{"formula": "CdHgS₂", "sg": "P-4m2, No. 115", "case": "-1% axial strain in the [110] direction", "xc": "PBEsol", "remark": "without LO-TO splitting", "top zone-centre optical mode [cm⁻¹]": 280}
{"formula": "TiYSc₂O₆", "sg": "P4/mmm, No. 123", "xc": "MACE-MPA-0 (machine-learned potential)", "remark": "without LO-TO splitting", "top zone-centre optical mode [cm⁻¹]": 783}
{"formula": "InAlSb₂", "sg": "P3m1, No. 156", "xc": "r²SCAN", "remark": "without LO-TO splitting", "top zone-centre optical mode [cm⁻¹]": 309}
{"formula": "LiFeN", "sg": "P6₃mc, No. 186", "case": "+1.5% axial strain in the [0001] direction", "xc": "MACE-MPA-0 (machine-learned potential)", "remark": "doubtful: it relaxed to a cell whose proportions differ from the given one's by over 8%; without LO-TO splitting", "top zone-centre optical mode [cm⁻¹]": 431}
{"formula": "Ba₃SrTe₄", "sg": "Pm-3m, No. 221", "xc": "r²SCAN", "remark": "without LO-TO splitting", "top zone-centre optical mode [cm⁻¹]": 109}
{"formula": "InGaSeTe", "sg": "P-6m2, No. 187", "case": "+2.4% axial strain in the [11-20] direction", "xc": "PBE+D3(BJ)", "remark": "without LO-TO splitting", "top zone-centre optical mode [cm⁻¹]": 272}
{"formula": "CsRbAgAsCl₆", "sg": "F-43m, No. 216", "xc": "MACE-MPA-0 (machine-learned potential)", "remark": "without LO-TO splitting", "top zone-centre optical mode [cm⁻¹]": 258}
{"formula": "Al2AsSb", "sg": "P4/mmm", "case": "at 2 GPa", "xc": "PBEsol", "remark": "without LO-TO splitting", "top zone-centre optical mode [cm⁻¹]": 292}
{"formula": "silver bifluoride (AgHF₂)", "sg": "R-3m, No. 166", "case": "at 12 gigapascals", "xc": "PBEsol", "remark": "doubtful; without LO-TO splitting", "top zone-centre optical mode [cm⁻¹]": 2100}
{"formula": "RuCo₃NiSi₁₀", "sg": "Imm2, No. 44", "xc": "SevenNet-l3i5 (machine-learned potential)", "remark": "doubtful: it relaxed to a cell whose proportions differ from the given one's by over 8%; without LO-TO splitting", "top zone-centre optical mode [cm⁻¹]": 390}
{"formula": "silver cobalt oxide (AgCoO₂)", "sg": "R-3m, No. 166", "xc": "PBE", "remark": "without LO-TO splitting", "top zone-centre optical mode [cm⁻¹]": 614}
{"formula": "La2YLuO6", "sg": "Pm", "xc": "SevenNet-0 (machine-learned potential)", "remark": "without LO-TO splitting", "top zone-centre optical mode [cm⁻¹]": 520}
{"formula": "TeSe", "sg": "P3₂21, No. 154", "case": "ε_biax = +0.8% in the (0001) plane", "xc": "LDA", "remark": "without LO-TO splitting", "top zone-centre optical mode [cm⁻¹]": 178}
{"formula": "Fe₂Ni₃", "sg": "P-3m1, No. 164", "xc": "EAM (force field)", "remark": "without LO-TO splitting", "top zone-centre optical mode [cm⁻¹]": 414}
{"formula": "NiPd", "sg": "P6₃/mmc, No. 194", "xc": "MACE-MPA-0 (machine-learned potential)", "remark": "without LO-TO splitting", "top zone-centre optical mode [cm⁻¹]": 251}
{"formula": "PbMg2Se3", "sg": "P-3m1", "xc": "PET-OMat-S (machine-learned potential)", "remark": "without LO-TO splitting", "top zone-centre optical mode [cm⁻¹]": 293}
{"formula": "TiNbRu₄", "sg": "F-43m, No. 216", "xc": "MACE-MPA-0 (machine-learned potential)", "remark": "without LO-TO splitting", "top zone-centre optical mode [cm⁻¹]": 313}
{"formula": "Cs2IBr", "sg": "Fm-3m", "case": "-0.8% biaxial strain in the (001) plane", "xc": "SevenNet-0 (machine-learned potential)", "remark": "without LO-TO splitting", "top zone-centre optical mode [cm⁻¹]": 56}
{"formula": "NiAs-type niobium monosulfide", "xc": "r²SCAN", "remark": "without LO-TO splitting", "top zone-centre optical mode [cm⁻¹]": 379}
{"formula": "Co₂AlNi", "sg": "P-6m2, No. 187", "xc": "MACE-MPA-0 (machine-learned potential)", "remark": "without LO-TO splitting", "top zone-centre optical mode [cm⁻¹]": 334}
{"formula": "WMo", "sg": "Cmme, No. 67", "case": "ε_biax = +1.6% in the (001) plane", "xc": "EAM (force field)", "remark": "without LO-TO splitting", "top zone-centre optical mode [cm⁻¹]": 270}
{"formula": "GaAlAsSb", "sg": "R3m", "case": "+1% biaxial strain in the (10-10) plane", "xc": "PET-MAD-S 1.6 (machine-learned potential)", "remark": "without LO-TO splitting", "top zone-centre optical mode [cm⁻¹]": 323}
{"formula": "NiAs-type zirconium monotelluride", "sg": "P6₃/mmc, No. 194", "xc": "MACE-MPA-0 (machine-learned potential)", "remark": "without LO-TO splitting", "top zone-centre optical mode [cm⁻¹]": 202}
{"formula": "CaHgOS", "sg": "P63mc", "case": "-1.6% biaxial strain in the (0001) plane", "xc": "PBEsol", "remark": "without LO-TO splitting", "top zone-centre optical mode [cm⁻¹]": 521}